Computed values

Compound & System & Theory & Remark & Nuclear quadrupole coupling constant C_Q of ⁷¹Ga [MHz] & Electric field gradient asymmetry parameter \\
\hline
non-crystalline InGaZnO$_4$ formed by cooling at 3 kelvin per picosecond & Ga atom (bonded to 4 O; 2.61 Å from the defect) at interstitial H (charge -1; as H on metal; nearest metals In at 1.8 Å, Ga at 2.1 Å, Ga at 2.6 Å, Ga at 2.8 Å and Ga at 2.8 Å) & DFT (r2SCAN) & such values missed their lab check; a learned potential made the glass; usually not the lowest form at this charge; includes a lasting rearrangement of the glass & 14.8 & 0.75 \\
amorphous Ga-Zn oxide (Ga:Zn = 1:1) & Ga atom (bonded to 5 O; 2.82 Å from the defect) at an O vacancy holding one H (charge -1; as H on metal; the missing O was bonded to 3 Ga; nearest metals Ga at 1.8 Å, Ga at 1.9 Å, Ga at 2.3 Å, Zn at 3.1 Å and Zn at 3.2 Å) & DFT (r2SCAN) & such values missed their lab check; a learned potential made the glass; metals trap two of the electrons, and in HSE06 such forms are almost never as stable as charge +1 & -19.8 & 0.45 \\